DFT results

monoclinic HfO₂, defect pair of a substitutional carbon impurity at the oxygen site and a substitutional lanthanum impurity at the hafnium site (C_O–La_Hf), O site with Hf coordination number 3 and average bond distance 2.08 Å, supercell moment 0 μB for charge +3, 1 μB for charge +2
functional: HSE06 hybrid DFT
remark: it has rearranged away from the named sites
mass-weighted displacement ΔQ between the charge states (+3/+2): 2.70 amu^½ Å
largest displacement of an atom between the charge states (+3/+2): 0.20 Å